DFT results

## CH3C(CH3)O(a) → CH3C(CH2)O(a) + H(a) on the Ru(0001) facet
harmonic transition-state theory on RPBE//rev-vdW-DF2 results
remark: the reactant is unbound in this method, so this means little
lg(k_fwd/s⁻¹) at 200 °C: 10.0
lg(k_fwd/s⁻¹) at 300 °C: 10.5
lg(k_fwd/s⁻¹) at 400 °C: 10.9

## the reaction SiBr* → Br* + Si* on Mo(110) precovered with 14.3 Si per nm², 1.12 nm² cell
harmonic transition-state theory on optB88-vdW//rev-vdW-DF2 results
remark: the same calculation in rev-vdW-DF2 missed its lab check on clean surfaces' barriers; the surface itself rearranges; a lower path, on which other bonds change too, may exist
lg(k_fwd/s⁻¹) at 200 °C: 4.1
lg(k_fwd/s⁻¹) at 300 °C: 5.6
lg(k_fwd/s⁻¹) at 400 °C: 6.7